First-principles data

When dissolved V in W (Pm-3n) is calculated with r2SCAN (remark: this method missed its lab check on differences between solutes), the activation energy for vacancy-mediated diffusion at equilibrium, referenced to the most stable site is 6.67 eV.

We ran optB86b-vdW on r2SCAN geometries on Sb in solid solution in hexagonal Re (P6$_3$/mmc, no. 194) (remark: the same calculation in r2SCAN missed its lab check on differences between solutes) and found that its activation energy for vacancy-mediated diffusion at equilibrium, referenced to the most stable site is 4.73 eV.

When Ti in solid solution in cubic Al (Fm-3m, no. 225) is calculated with RPBE on r2SCAN geometries (remark: the same calculation in r2SCAN missed its lab check on differences between solutes), the activation energy for vacancy-mediated diffusion at equilibrium, referenced to the most stable site is 1.93 eV.

We ran PBEsol on r2SCAN geometries on Li in solid solution in hexagonal Hf (P6$_3$/mmc, no. 194) (remark: the same calculation in r2SCAN missed its lab check on differences between solutes) and found that its activation energy for vacancy-mediated diffusion at equilibrium, referenced to the most stable site is 3.17 eV.

We ran PBEsol on r2SCAN geometries on Zn in solid solution in hexagonal Os (P6$_3$/mmc, no. 194) (remark: the same calculation in r2SCAN missed its lab check on differences between solutes) and found that its activation energy for vacancy-mediated diffusion at equilibrium, referenced to the most stable site is 6.09 eV.

When Cu in solid solution in cubic Ag (Fm-3m, no. 225) is calculated with RPBE on r2SCAN geometries (remark: the same calculation in r2SCAN missed its lab check on differences between solutes), the activation energy for vacancy-mediated diffusion at equilibrium, referenced to the most stable site is 1.18 eV.